Calculated properties

| Crystal | System | Functional | Remark | Mean length of the stretching bonds [Å] | Cartesian force constant between the bond's two atoms (along the bond) [eV/Å²] |
|---|---|---|---|---|---|
| α-cristobalite SiO₂(101) surface with 4.9 single silanol groups per nm² | band of the symmetric Si-N stretch of N bonded to two C and Si (mixed with the Si-C stretch of CH3 bonded to Si; symmetric N-C stretch of CH3 bonded to N; one mode per cell) at the reacting site after the step O-H* + SiMe2(NMe2)2 → O-SiMe(NMe2)2* + CH4, supercell cross-section 1.6 nm² | r2SCAN+rVV10 | the product may have lower forms | 1.737 | 18.8 |